DFT results

crystal	theory	remark	hop frequency per pathway in the easiest direction at 25 °C [s⁻¹]	hop frequency per pathway in the easiest direction at 100 °C [s⁻¹]	hop frequency per pathway in the easiest direction at 250 °C [s⁻¹]	hop frequency per pathway in the easiest direction at 400 °C [s⁻¹]
one adsorbed W atom on an Au(111) substrate	transition-state theory on r2SCAN+rVV10	this method missed its lab check on barriers; the adatom is metastable, as it's lower once it enters or rearranges the surface; only a scale, as the barrier is under 3 kT	1.8e+11	2.8e+11	4.8e+11	6.5e+11